DFT results

cubic AsILi6O5 (F-43m) by WC → formation energy -1.93 eV atom⁻¹
tetragonal AsGa3P2 (I-4m2) by DFT-LDA → formation energy -0.37 eV atom⁻¹
CoPd3Ni8 (C2/m) by HSE06 hybrid DFT → formation energy -0.22 eV atom⁻¹
rhombohedral SSe2Y2 (R-3m) by r2SCAN meta-GGA (remark: doubtful: it includes the strain energy of another functional's geometry) → formation energy -2.18 eV atom⁻¹
Li2Te (P4/nmm) by DFT-LDA → formation energy -1.01 eV atom⁻¹ [observed: Li2Te (Fm-3m): formation enthalpy = -85 kcal/mol (298 K)]
In4Al3N7 (R3m) by GGA-PBEsol (remark: doubtful: two programs disagree under PBEsol) → formation energy -0.50 eV atom⁻¹
Cd3Mg2Te5 (I-4m2) by GGA-PBEsol → formation energy -0.55 eV atom⁻¹
tetragonal CaFe2PSi (I4mm) by RPA@r2SCAN → formation energy -0.56 eV atom⁻¹
cubic NiY2Zn (Fm-3m) by GGA-PBEsol → formation energy -0.34 eV atom⁻¹
trigonal CdCl6CsTl (P312) by MACE-MPA-0 (machine-learned potential) → formation energy -1.29 eV atom⁻¹
tetragonal AlBF4 (I-42m) by r2SCAN meta-GGA → formation energy -2.44 eV atom⁻¹
orthorhombic CuPdScY (Amm2) by HSE06 hybrid DFT (remark: doubtful: it includes the strain energy of another functional's geometry) → formation energy -0.63 eV atom⁻¹